{"formula": "AgCuF3", "sg": "Pnma", "case": "(001) surface, 8.3 Å film", "xc": "GGA-PBEsol", "largest spin moment on one atom [μB]": 0.675}
{"formula": "Ba3MnSn2O9", "sg": "P-3m1", "xc": "SOGGA", "largest spin moment on one atom [μB]": 2.668}